Compound & Case & Functional & Remark & ¹⁷O quadrupolar coupling constant C_Q [MHz] \\
\hline
a-InGaZnO4 & O atom (bonded to 3 In and 1 Zn; 2.81 Å from the defect) at an O vacancy holding two H (charge 0; as two H on metals; the missing O was bonded to 3 In and 1 Zn; nearest metals In at 1.8 Å, Zn at 2.0 Å, In at 2.2 Å, In at 2.6 Å and Ga at 3.5 Å) & LAK on r2SCAN geometries & such values missed their lab check; a learned potential made the glass; includes a lasting rearrangement of the glass; the sign means little, as η is near 1 & -2.14 \\